DFT results

According to PBEsol on HSE06 geometries, the complex formed by the carbon vacancy and a nitrogen-for-carbon substitution in 4H-SiC in P63mc (4H polytype, charge 0, spin 1/2, on the hexagonal site of C and the quasi-cubic site of C, about Cs symmetry, nucleus: Si with 3 C at 1.88 to 1.92 Å and 1 Si at 2.63 Å, with the most spin, mean of 2 alike) has a net unpaired spin inside the atomic Voronoi polyhedron of 0.200 electrons.

According to r²SCAN on HSE06 geometries, interstitial arsenic in zinc-blende GaAs (charge 0, spin 1/2, about Cs symmetry, nucleus: Ga with 4 As at 2.35 to 2.50 Å, 2.35 Å from the atom with the most spin) has a net unpaired spin inside the atomic Voronoi polyhedron of 0.009 electrons.

At the HSE level, Co on Si's site in diamond cubic Si in Fd-3m (charge 0, spin 1/2, about C3v symmetry, nucleus: Si with 1 Co at 2.31 Å and 3 Si at 2.35 Å, 2.31 Å from the atom with the most spin) (remark: not fully relaxed; may be spin-contaminated) shows a net unpaired spin inside the atomic Voronoi polyhedron of 0.072 electrons, a net s-electron spin within the atom's projector augmented-wave sphere of 0.005 electrons, a p-orbital spin population in the atom's PAW sphere of 0.016 electrons and a N_d↑ − N_d↓ in the atom's PAW sphere of -0.002 electrons.

At the DD-PBE0 on HSE06 geometries level, silicon on the nitrogen site in β-Si3N4 (charge +2, spin 1/2, on the N site with 3 Si at a mean 1.73 Å, about C1 symmetry, nucleus: Si with 3 N at 1.70 to 1.72 Å and 1 Si at 2.22 Å, 2.22 Å from the atom with the most spin) shows a net unpaired spin inside the atomic Voronoi polyhedron of 0.033 electrons.

According to r²SCAN on HSE06 geometries, interstitial Si in zinc-blende SiGe in F-43m (an ordered alloy, charge -1, spin 1/2, about C1 symmetry, nucleus: Si with 1 Si at 2.37 Å and 3 Ge at 2.41 to 2.42 Å, 2.92 Å from the atom with the most spin) (remark: the state is in doubt; probably depends on the cell's size) has a net unpaired spin inside the atomic Voronoi polyhedron of 0.040 electrons.

At the DD-PBE0 on HSE06 geometries level, Al on Ti's site in anatase TiO2 in I41/amd (charge +1, spin 1, about Cs symmetry, nucleus: Al with 6 O at 1.87 to 2.06 Å, part of the defect, 1.98 Å from the atom with the most spin) (remark: a lower, rearranged state exists) shows a net unpaired spin inside the atomic Voronoi polyhedron of -0.011 electrons.

At the PBEsol on HSE06 geometries level, a titanium-for-tin substitution in rutile SnO2 (charge +1, spin 1/2, about C2v symmetry, nucleus: Sn with 6 O at 2.05 to 2.10 Å, 4.76 Å from the atom with the most spin) shows a net unpaired spin inside the atomic Voronoi polyhedron of -0.001 electrons.

According to r²SCAN on HSE06 geometries, an iron-for-silicon substitution in alpha-quartz SiO2 (charge -1, spin 5/2, about C2 symmetry, nucleus: Si with 4 O at 1.58 to 1.63 Å, 3.14 Å from the atom with the most spin, mean of 2 alike) has a net unpaired spin inside the atomic Voronoi polyhedron of 0.015 electrons.